With DFT-PBEsol, we obtain for wurtzite-structure GaN containing 25 at.% magnesium and 25 at.% zirconium relative to total cations (0 GPa, Ga24Mg12Zr12N48 quasirandom supercell, single configuration) (remark: not checked against measurements) a longitudinal sound speed along c at open circuit of 6.39 km/s.

With r²SCAN+rVV10, we obtain for B-doped wurtzite GaN with B on 16.7% of cation sites ((0001)-oriented film at +1% biaxial strain, single Ga40B8N48 special quasirandom structure) (remark: not checked against measurements; linear only in small strains) a longitudinal sound speed along c at open circuit of 7.20 km/s.

Calculations on Lu-doped wurtzite Ga0.75Sc0.25N with Lu on 8.33% of cation sites (0 GPa, Ga32Sc12Lu4N48 quasirandom supercell, single configuration) with DFT-PBEsol (remark: not checked against measurements) yield a longitudinal sound speed along c at open circuit of 6.46 km/s.

Calculations on La-doped wurtzite Al0.75Sc0.25N with La on 8.33% of cation sites ((0001)-oriented film at -2% biaxial strain, single Al32Sc12La4N48 special quasirandom structure) with DFT (r2SCAN) (remark: not checked against measurements) yield a longitudinal sound speed along c at open circuit of 8.61 km/s.